LAK run on VZnGa₂ intermetallic [I4̄m2, no. 119], +2.4% strain along the [001] axis, no transverse cell relaxation finished: electronic DOS in a window of about ±0.2 eV centered on the Fermi energy = 0.404 states/eV per atom, average Fermi velocity = 4.482 10⁵ m/s
r2SCAN meta-GGA run on ZnSc2Zr [P4/mmm] finished: electronic DOS in a window of about ±0.2 eV centered on the Fermi energy = 0.979 states/eV per atom, average Fermi velocity = 2.452 10⁵ m/s
GGA-PBEsol run on CoFe intermetallic [C2/m, no. 12], -1.5% biaxial strain parallel to (001) finished: electronic DOS in a window of about ±0.2 eV centered on the Fermi energy = 1.721 states/eV per atom, average Fermi velocity = 2.294 10⁵ m/s, highest spin magnetic moment among all atomic sites = 0.000 μ_B, energy difference ΔE with respect to the unstrained lattice = 6.589 meV atom⁻¹, average in-plane stress (tensile positive) = -7.515 GPa [experiment: unstrained Fe0.5Co0.5 (B2, Pm-3m): ordered moment 3 μB (for Fe, ordered alloy, approximate value, polarised neutron diffraction)]
r2SCAN+SOC run on LuCuSb2 [P4/nmm] finished: electronic DOS in a window of about ±0.2 eV centered on the Fermi energy = 0.291 states/eV per atom